Simulation summary

formula & symmetry & functional & reflectivity at 450 nm [%] & reflectivity at 550 nm [%] & reflectivity at 633 nm [%] & reflectivity at 650 nm [%] \\
\hline
Ca2PtSn3 & No. 69 & r²SCAN & 43 & 51 & 52 & 52 \\
Mg6IrPt5 & No. 10 & r²SCAN & 61 & 64 & 68 & 69 \\
Y3Mg2Rh3Zn & No. 38 & r²SCAN & 57 & 55 & 55 & 57 \\
SrAu8Bi3 & No. 156 & r²SCAN & 60 & 62 & 65 & 65 \\
Ta7Mo & No. 65 & r²SCAN & 46 & 44 & 48 & 50 \\
BaPd2In2 & No. 139 & r²SCAN & 27 & 68 & 74 & 74 \\
PuHSe & No. 187 & r²SCAN & 28 & 24 & 23 & 23 \\
Y6BiAs2P3 & No. 12 & r²SCAN & 34 & 35 & 36 & 36 \\